First-principles data

crystal & symmetry & system & functional & remark & result \\
\hline
AlBInN$_{3}$ & #4 & uniaxial strain ε = -1.2% along [010] & MACE-MPA-0 (machine-learned potential) & - & energy relative to the unstrained structure 0.966 meV per atom; uniaxial stress (+ tensile, − compressive) -2.562 GPa \\
Co$_{2}$OSSb$_{2}$ & #6 & under biaxial strain of +0.75% in the (010) plane & PET-OMAD-S (machine-learned potential) & - & energy relative to the unstrained structure 0.944 meV per atom; average in-plane stress (tensile positive) 1.372 GPa \\
InTe & - & sheet, -2% biaxial strain in its plane & LDA & - & energy relative to the unstrained structure 6.479 meV per atom; average in-plane stress σ$_{2D}$ (+ tensile, − compressive) -1.384 N/m \\
dicesium tin hexaiodide & #225 & uniaxial ε_[001] = +2%, ε$_{⊥}$ = 0 & LDA & - & energy relative to the unstrained structure 1.029 meV per atom; uniaxial stress (+ tensile, − compressive) 0.420 GPa \\
O$_{6}$Sr$_{2}$TiZr & #87 & uniaxial strain ε = -2.25% along [110] & rigid-ion Morse (force field) & - & energy relative to the unstrained structure 4.665 meV per atom; uniaxial stress (+ tensile, − compressive) -5.173 GPa \\
Ge$_{2}$SiSn & #156 & under biaxial strain of +0.75% in the (0001) plane & GGA-PBEsol & - & energy relative to the unstrained structure 1.179 meV per atom; average in-plane stress (tensile positive) 1.131 GPa \\
Al$_{2}$InN$_{3}$ & #8 & +1.6% equibiaxial strain in (100), other strain components zero & PET-OMat-S+D3(BJ) (machine-learned potential) & - & energy relative to the unstrained structure 7.477 meV per atom; average in-plane stress (tensile positive) 6.016 GPa \\
Ge$_{3}$N$_{8}$Si$_{3}$ & #5 & +1.6% equibiaxial strain in (001), other strain components zero & SevenNet-0 (machine-learned potential) & - & energy relative to the unstrained structure 8.774 meV per atom; average in-plane stress (tensile positive) 8.000 GPa \\
Hf$_{2}$O$_{8}$TiZr & #65 & under biaxial strain of -1.2% in the (010) plane & GGA-PBEsol & - & energy relative to the unstrained structure 6.663 meV per atom; average in-plane stress (tensile positive) -7.259 GPa \\
Pb$_{2}$SSe & #123 & under biaxial strain of -2.4% in the (110) plane & PBEsol+SOC & - & energy relative to the unstrained structure 16.72 meV per atom; average in-plane stress (tensile positive) -4.396 GPa \\
MoO$_{9}$W$_{2}$ & #65 & under biaxial strain of +3% in the (100) plane & MACE-MPA-0 (machine-learned potential) & - & energy relative to the unstrained structure 34.37 meV per atom; average in-plane stress (tensile positive) 11.08 GPa \\
Al$_{2}$NiRu & #123 & under biaxial strain of -1% in the (001) plane & PET-OMat-S (machine-learned potential) & - & energy relative to the unstrained structure 2.410 meV per atom; average in-plane stress (tensile positive) -3.012 GPa \\
Cd2Zn3S3Se2 & R3m & +3% uniaxial strain along [0001] & GGA-PBEsol & - & energy relative to the unstrained structure 5.783 meV per atom; uniaxial stress (+ tensile, − compressive) 2.854 GPa \\
silver monoiodide & #216 & under biaxial strain of -1.5% in the (001) plane & GGA-PBE & - & energy relative to the unstrained structure 0.904 meV per atom; average in-plane stress (tensile positive) -0.266 GPa \\
AlGaInN$_{3}$ & #156 & uniaxial strain ε = +2.4% along [11-20] & SevenNet-l3i5 (machine-learned potential) & - & energy relative to the unstrained structure 4.532 meV per atom; uniaxial stress (+ tensile, − compressive) 4.720 GPa \\
C$_{3}$HfTaV & #164 & uniaxial strain ε = +1.6% along [0001] & PET-OMat-S (machine-learned potential) & - & energy relative to the unstrained structure 3.358 meV per atom; uniaxial stress (+ tensile, − compressive) 6.276 GPa \\
Mo$_{3}$N$_{4}$W & #12 & applied [100]–[010] shear of +4.5% & PET-OMAD-S (machine-learned potential) & - & energy relative to the unstrained structure 16.82 meV per atom; stress in shear 12.54 GPa \\
hexagonal diamond (carbon) & - & under biaxial strain of -2% in the (0001) plane & MACE-MPA-0 (machine-learned potential) & - & energy relative to the unstrained structure 18.75 meV per atom; average in-plane stress (tensile positive) -27.20 GPa \\
Cd$_{4}$Hg$_{4}$SeTe$_{7}$ & #156 & under biaxial strain of +0.8% in the (10-10) plane & Stillinger-Weber (force field) & - & energy relative to the unstrained structure 0.948 meV per atom; average in-plane stress (tensile positive) 0.568 GPa \\
AlLaO$_{6}$PbTi & #216 & uniaxial strain ε = +3% along [001] & MACE-MPA-0+D3(BJ) (machine-learned potential) & - & energy relative to the unstrained structure 6.853 meV per atom; uniaxial stress (+ tensile, − compressive) 6.122 GPa \\
CaH12O6Br2 & P321 & +1% uniaxial strain along [0001], other dimensions held & GGA-PBEsol & - & energy relative to the unstrained structure -0.051 meV per atom; uniaxial stress (+ tensile, − compressive) 0.322 GPa \\
BeCGeTe & #24 & +3% equibiaxial strain in (010), other strain components zero & PET-MAD-S 1.6 (machine-learned potential) & - & energy relative to the unstrained structure 18.49 meV per atom; average in-plane stress (tensile positive) 5.540 GPa \\
MgSeSnTe & #123 & uniaxial ε_[110] = +1.5%, ε$_{⊥}$ = 0 & PET-OMat-S (machine-learned potential) & - & energy relative to the unstrained structure 1.969 meV per atom; uniaxial stress (+ tensile, − compressive) 1.500 GPa \\
CdZnTe2 & Pmn21 & +1% biaxial strain in the (001) plane & PBE+D3 & - & energy relative to the unstrained structure 1.677 meV per atom; average in-plane stress (tensile positive) 0.852 GPa \\
cubic barium metatitanate & - & under biaxial strain of -1.5% in the (001) plane & MACE-MPA-0 (machine-learned potential) & - & energy relative to the unstrained structure 5.967 meV per atom; average in-plane stress (tensile positive) -5.008 GPa \\
Ge13Si & R3m & -1.5% biaxial strain in the (10-10) plane & GGA-PBEsol & - & energy relative to the unstrained structure 5.196 meV per atom; average in-plane stress (tensile positive) -2.505 GPa \\
Hf$_{2}$S$_{6}$Zr & - & 2D slab, in-plane ε$_{xx}$ = ε$_{yy}$ = +1.5% & PET-MAD-S 1.6 (machine-learned potential) & - & energy relative to the unstrained structure 4.751 meV per atom; average in-plane stress σ$_{2D}$ (+ tensile, − compressive) 1.271 N/m \\
L12 AuCu3 & Pm-3m & +3% uniaxial strain along [001] & CHGNet 0.3.0 (machine-learned potential) & - & energy relative to the unstrained structure 1.910 meV per atom; uniaxial stress (+ tensile, − compressive) 1.613 GPa \\
Ge$_{4}$SiSn & #156 & under biaxial strain of -0.75% in the (11-20) plane & GFN1-xTB (tight binding) & - & energy relative to the unstrained structure 1.022 meV per atom; average in-plane stress (tensile positive) -0.896 GPa \\
In$_{2}$SSe & #187 & under biaxial strain of +3% in the (0001) plane & PET-MAD-S 1.6+D3(BJ) (machine-learned potential) & - & energy relative to the unstrained structure 12.88 meV per atom; average in-plane stress (tensile positive) 2.333 GPa \\
PdAg2ZnAl4 & Amm2 & +1.6% biaxial strain in the (010) plane & WC & doubtful & energy relative to the unstrained structure 3.768 meV per atom \\
YErV$_{2}$O$_{8}$ & I$\bar{4}$ & (001)-plane biaxial strain: +3%, cell clamped out of plane & MACE-MPA-0+D3(BJ) (machine-learned potential) & - & energy relative to the unstrained structure 22.98 meV per atom; average in-plane stress (tensile positive) 9.538 GPa \\